Simulation summary

1. gaseous iodomethane (CH3I), I atom (bonded to C), gas phase, single molecule: r2SCAN+rVV10 I-C bond distance 2.14 Å
2. bare Cu(111), I atom (bonded to C, and to 2 Cu of the surface) of intact adsorbed CH3I, coverage 1.14 per nm²: r2SCAN+rVV10 I-C bond distance 2.18 Å, smallest r(I–Cu) to a substrate atom 2.73 Å, maximum I–Cu bond distance to the substrate 2.79 Å, height along the surface normal, measured from the adsorbate-free slab's topmost heavy atom 2.5 Å